HSE06 with spin-orbit coupling where it matters, at 300 K run on TlBSe3 (space group Cc) finished: density of states effective mass of holes calculated with the HSE06 hybrid functional = 1.25 m0
HSE06 with spin-orbit coupling where it matters, at 300 K run on Cu2ZnSiTe2S2 (space group C2), carriers: holes finished: density of states effective mass of holes calculated with the HSE06 hybrid functional = 0.81 m0
HSE06 with spin-orbit coupling where it matters, at 300 K run on Ag3SnAs7 (space group P21/m) finished: density of states effective mass of holes calculated with the HSE06 hybrid functional = 1.14 m0
HSE06 with spin-orbit coupling where it matters, at 300 K run on Pb2TeSe (space group R-3m) finished: density of states effective mass of holes calculated with the HSE06 hybrid functional = 0.13 m0
HSE06 with spin-orbit coupling where it matters, at 300 K run on defect chalcopyrite ZnAl2Te4 finished: density of states effective mass of holes calculated with the HSE06 hybrid functional = 0.65 m0